Computed values

crystal, system, method, remark, net Al loading per cycle at T = 100 °C [atoms/nm²], net Ru loading per cycle at T = 100 °C [atoms/nm²]
"AB-type thermal ALD process for RuAl (A = RuO4, B = AlH3(N(CH3)3)) on RuAl(100) with Al termination", "doses: 10 Pa for 2 s then 100 Pa for 10 s, with 5 s purges", a mean-field microkinetic model on optB88-vdW//rev-vdW-DF2 (worse than guessing on published processes), "this model missed its lab check; saturation is unsure, as dense layers rebuild the surface; no growth of RuAl, with solid Al2O3 favoured; that may be false, as this functional puts deposition too far uphill; not yet steady", 0.0069, 0.0076